Computed values

Formula  Symmetry  System  Method  Result
AlTi7N8  Fm-3m, #225  -  r²SCAN+rVV10  mass density 5.29 g/cm³; decomposition energy ΔE_d (compound minus competing phases) 69 meV atom⁻¹; cohesive energy E_c 6.69 eV per atom; density of states at the Fermi level 0.41 per eV per atom
TlRe6Se8Cl3  P-1, #2  As_{Se} defect  r²SCAN+rVV10, against HSE06's band edges  ionization energy of the deepest defect level, measured from the nearer band edge 0.70 eV; donor energy level below the bottom of the conduction band 1.85 eV; acceptor level position above E_v 0.70 eV; classical carrier capture barrier ΔE_b 2.94 eV; peak position of the acceptor luminescence band 1.27 eV
(02-21)-oriented Fe6AlGe surface  R-3m, #166  -  r2SCAN meta-GGA  γ_surf 2.04 J/m²
ZnAl2Se2S2  C2, #5  -  r2SCAN meta-GGA  volume 22.5 Å³ per atom
Ca6SiO8  Fm-3m  -  HSE06 hybrid DFT  theoretical minimum direct band gap 4.52 eV; mass density 3.25 g/cm³; decomposition energy ΔE_d (compound minus competing phases) 157 meV atom⁻¹
Sr3ZnV12O32  Cm, #8  -  HSE06 hybrid DFT  mass density 3.65 g/cm³; decomposition energy ΔE_d (compound minus competing phases) 19 meV atom⁻¹
Bi2OSe2  P4/nmm, #129  -  rev-vdW-DF2  total magnetic moment per atom 0.00 Bohr magnetons per atom
(201)-oriented Pd8Ge2P surface  C2/m, #12  -  RPBE  E_ads(H) from RPBE -0.03 eV; OH adsorption energy (RPBE) 0.66 eV; RPBE-calculated ΔE_ads(H) − ΔE_ads(OH) -0.69 eV